Computed values

Calculations on MgZn₂Te₃ (100) (I4̄m2, tetragonal) (film 4.4 angstroms in thickness) with DFT (LDA) (remark: doubtful: it includes the strain energy of another functional's geometry) yield an E_surf of 0.41 J m-2.
With DFT (LDA), we obtain for In₆Ga₄As₅P₃Sb₂ (Cm, monoclinic) (remark: doubtful: it includes the strain energy of another functional's geometry) a formation energy per atom of -0.17 eV per atom.
With DFT-HSE06, we obtain for PtPd₂Au (C2/m, monoclinic) (remark: doubtful: it includes the strain energy of another functional's geometry) a formation energy per atom of -0.05 eV per atom.
With DFT-HSE06, we obtain for As(S) (site 5 of 6) in NaP₂SbS₆ (P2₁, monoclinic) (1 of 24 replaced) (remark: doubtful) a calculated largest E_g near the Fermi energy of 1.590 eV.